Simulation summary

[r²SCAN+rVV10] UB2O6 (space group C2/c): crystallographic density Dx = 5.27 g/cm³, E_compound − E_competing phases = -12 meV atom⁻¹, E_coh per atom = 6.85 eV/atom [measured: density 5.1 g/cm³ (calculated from X-ray cell, X-ray diffraction)]
[DFT (r2SCAN)] ordered InAs0.6P0.4 (space group Imm2): crystallographic density Dx = 5.23 g/cm³, E_compound − E_competing phases = 4 meV atom⁻¹, E_coh per atom = 3.12 eV/atom
[DFT (r2SCAN)] intermetallic Gd4PdGa12 (space group Im-3m): crystallographic density Dx = 8.16 g/cm³, E_compound − E_competing phases = -6 meV atom⁻¹, E_coh per atom = 3.82 eV/atom, D(EF) = 0.19 per eV per atom
[DFT (r2SCAN)] intermetallic Ti6PdAu (space group P4/mmm): crystallographic density Dx = 7.40 g/cm³, E_compound − E_competing phases = 92 meV atom⁻¹, E_coh per atom = 4.73 eV/atom, D(EF) = 0.89 per eV per atom